{"compound": "zinc-blende Si0.5Ge0.5", "space_group": "No. 216", "system": "copper atom occupying a silicon lattice site (Cu_Si), an ordered alloy, charge 0, spin 1/2, about Cs symmetry, nucleus: Ge with 4 Si at 2.40 to 2.41 Å, 3.95 Å from the atom with the most spin", "method": "DD-PBE0 on HSE06 geometries", "remark": "not the lowest state that a search found; not HSE06's ground state; probably depends on the cell's size; a mean over unlike nuclei or directions; sensitive to the k-mesh; rough, as it's sensitive to the k-mesh; the isotropic part lacks core polarization", "⁷³Ge isotropic HF parameter a [MHz]": -5.21, "uniaxial part (A∥ − A_iso)/2 of the Ge-73 hyperfine tensor [MHz]": -1.89}
{"compound": "Ge", "system": "complex formed by a vacancy and a vacancy (Vac_Ge–Vac_Ge), at the measured lattice, charge -1, spin 1/2, about Cs symmetry, nucleus: Ge with 4 Ge at 2.45 to 2.54 Å, 3.97 Å from the atom with the most spin, mean of 2 alike", "method": "HSE06", "remark": "this charge is never the stable one; may be spin-contaminated; the isotropic part lacks core polarization", "⁷³Ge isotropic HF parameter a [MHz]": -9.02, "uniaxial part (A∥ − A_iso)/2 of the Ge-73 hyperfine tensor [MHz]": -1.20}
{"compound": "rutile GeO2", "space_group": "No. 136", "system": "vacant germanium site (Vac_Ge), charge 0, spin 1, about Cs symmetry, nucleus: Ge with 6 O at 1.78 to 2.13 Å, 2.83 Å from the atom with the most spin", "method": "PBEsol on HSE06 geometries", "remark": "a lower, rearranged state exists; the state is in doubt; the ground state is unsure; the isotropic part lacks core polarization", "⁷³Ge isotropic HF parameter a [MHz]": -2.80, "uniaxial part (A∥ − A_iso)/2 of the Ge-73 hyperfine tensor [MHz]": -0.61}
{"compound": "α-quartz SiO2", "space_group": "No. 154", "system": "complex formed by a germanium atom occupying a silicon lattice site and an aluminum atom occupying a silicon lattice site (Ge_Si–Al_Si), charge 0, spin 1/2, about C1 symmetry, nucleus: Ge with 4 O at 1.71 to 1.80 Å, part of the defect, 1.8 Å from the atom with the most spin", "method": "DD-PBE0 on HSE06 geometries", "remark": "HSE06, which gave the structure, may spread the hole too far; the isotropic part lacks core polarization", "⁷³Ge isotropic HF parameter a [MHz]": 17.2, "uniaxial part (A∥ − A_iso)/2 of the Ge-73 hyperfine tensor [MHz]": 0.46}